CuAlTe2, sheet, +1.5% uniaxial strain in its plane, at right angles to a shortest lattice vector
functional: PW91
EA: 3.77 eV

SiTeO4 (space group Cmmm, no. 65), at 10 GPa
functional: GGA-PBE
lattice constant a: 6.629 Å
cell length b: 6.619 Å
c-axis lattice parameter: 2.930 Å
ρ_calc: 5.675 g/cm3
mean NN distance: 1.853 Å
minimum distance from O to its nearest neighbors: 1.754 Å